DFT results

AlB5P5As (Pm) by PET-OMat-S (machine-learned potential) -> θ$_{D}$ from the mean sound velocity 758.5 K
Cs1 Li1 S2 Sn1 (C2/m) by PET-OMAD-S (machine-learned potential) -> θ$_{D}$ from the mean sound velocity 179.3 K
Ca1 S5 Sr4 (I4/mmm) by PBEsol -> θ$_{D}$ from the mean sound velocity 353.6 K
La1 O1 P1 Zn1 (R-3m) by PBEsol -> θ$_{D}$ from the mean sound velocity 382.8 K
Cu2 Rh1 (C2/m) by r2SCAN -> θ$_{D}$ from the mean sound velocity 335.8 K
LuZnPO (R-3m) by PBEsol -> θ$_{D}$ from the mean sound velocity 377.6 K
Cd2 Hg2 Mg1 O5 (P1) by MACE-MPA-0 (machine-learned potential) -> θ$_{D}$ from the mean sound velocity 212.0 K
AlTlSb2 (I-42d) by HSE06 -> θ$_{D}$ from the mean sound velocity 214.0 K
Br1 I2 K2 Na1 (Immm) by vdW-DF -> θ$_{D}$ from the mean sound velocity 159.8 K
Ge1 Ir1 Pt2 (Fmmm) by PBEsol -> θ$_{D}$ from the mean sound velocity 243.2 K
Hg1 Mg1 S2 (C2/m) by SG4 -> θ$_{D}$ from the mean sound velocity 200.7 K
Ge1 Te8 Ti3 (P2) by MACE-MPA-0 (machine-learned potential) -> θ$_{D}$ from the mean sound velocity 198.5 K
Hf2SnPbO8 (C2) by MACE-MPA-0 (machine-learned potential) (remark: doubtful) -> θ$_{D}$ from the mean sound velocity 298.3 K
In2 S2 Te1 (Cc) by PET-OMat-S (machine-learned potential) -> θ$_{D}$ from the mean sound velocity 143.8 K
TiAg2 (P6/mmm) by PET-OMat-S (machine-learned potential) -> θ$_{D}$ from the mean sound velocity 264.9 K
Ca1 O6 Sc2 Zr1 (R3) by PBEsol -> θ$_{D}$ from the mean sound velocity 593.3 K
Nb4Cu (Fmmm) by PBEsol -> θ$_{D}$ from the mean sound velocity 330.6 K
W2Al (I4/mmm) by HSE06 -> θ$_{D}$ from the mean sound velocity 366.3 K
Au1 Bi1 O2 (C2/m) by HSE06 -> θ$_{D}$ from the mean sound velocity 175.6 K
In2GaN2As (P3m1) by HSE06 -> θ$_{D}$ from the mean sound velocity 341.7 K
CsRbNa2BrCl3 (Cm) by PBEsol -> θ$_{D}$ from the mean sound velocity 178.8 K
Al3 B1 P4 (P-4m2) by r2SCAN -> θ$_{D}$ from the mean sound velocity 628.5 K
As2 In5 P2 Sb1 (Imm2) by PBEsol -> θ$_{D}$ from the mean sound velocity 241.7 K
Ba2 Ca2 O1 P2 (I4/mmm) by PBEsol -> θ$_{D}$ from the mean sound velocity 327.2 K